DFT results

Formula  Symmetry  System  Method  Result
BeZnS2  R3m  +0.5% uniaxial strain along [0001]  PET-MAD-S 1.6 (machine-learned potential)  energy difference ΔE with respect to the unstrained lattice 0.209 meV atom⁻¹; uniaxial tensile stress (negative in compression) 0.798 GPa
KLaS2  R-3m  +4.5% biaxial strain in the (0001) plane, other dimensions held  DFT (LDA)  energy difference ΔE with respect to the unstrained lattice 38.58 meV atom⁻¹; average in-plane stress (σ<sub>xx</sub> + σ<sub>yy</sub>)/2 (tensile > 0) 4.606 GPa